Cd2Hg2S3Se in P3m1 by HSE06 hybrid DFT => theoretical energy gap 0.9 eV